First-principles data

[PBEsol] RhCuAg3 (space group Cm): energy of formation = 0.2 eV/atom
[evGW0@r²SCAN] monoclinic Ag2ZnGeSe2Te2 (space group C2): computed band gap = 0.3 eV
[GW (G0W0 from r²SCAN)] orthorhombic Hg3BeSeTe3 (space group Pmm2): computed smallest direct gap = 0.505 eV
[r²SCAN+D3(BJ)] triclinic W2SeSTe2 (space group P1): mean distance from S to its 3 nearest neighbours = 2.407 Å
[rev-vdW-DF2] HfMoSe3Te (space group P3m1): lowest optical phonon at the zone centre (negative if imaginary) = 24.18 cm⁻¹
[HSE06] GeSiC2 (space group P-4m2), at 8 GPa: computed band gap = 2.3 eV
[PBEsol] orthorhombic Hg3ZnSeSTe2 (space group Amm2): volume = 29 Å³/atom
[SOGGA] Ca2RuGa3 (space group R-3m): volume = 18 Å³/atom
[HSE06] Mg2TiO4 (space group C2/m): computed smallest direct gap = 4.407 eV
[r²SCAN+rVV10] Sn2Bi2STe4 (space group P-3m1): volume = 32 Å³/atom
[HSE06] tetragonal BeS (beryllium sulfide) (space group P42/mnm), [001] axis strained by +1%, remaining dimensions unchanged: computed smallest direct gap = 5.016 eV
[r²SCAN] rhombohedral NiMo3Se8 (nickel molybdenum selenide) (space group R-3) (remark: doubtful): net moment = 0.3 μB/atom